DFT results

r2SCAN run on L12 Fe3Pt (Pm-3m) finished: net magnetization = 2.29 μB/atom; vs measured: saturation moment per atom = 2.2 μB (Cu3Au (L1_2) type, ordered, extrapolated to 0 K, magnetization)
r2SCAN+rVV10 run on 1T-vanadium ditelluride (#164), +1% uniaxial strain along [0001] finished: net magnetization = 0.43 μB/atom
WC run on CoNiSi (F-43m) finished: net magnetization = 0.46 μB/atom
PBEsol run on AlInMnNi (P4/mmm), +3% biaxial strain in the (001) plane finished: net magnetization = 0.64 μB/atom